Computed values

* amorphous GaZnO_x (Ga/Zn = 5/1), O atom (bonded to 2 Ga and 1 Zn; to 3 Ga and 1 Zn without the defect; 2.87 Å from the defect) at an O vacancy holding two H (charge +2; as one H on metal and a hydroxyl; the missing O was bonded to 3 Ga; nearest metals Ga at 1.6 Å, Ga at 2.6 Å, Ga at 3.0 Å, Ga at 3.3 Å and Ga at 3.3 Å): HSE06 on r2SCAN geometries (remark: such values missed their lab check; a learned potential made the glass) ¹⁷O QCC (C_Q) 4.80 MHz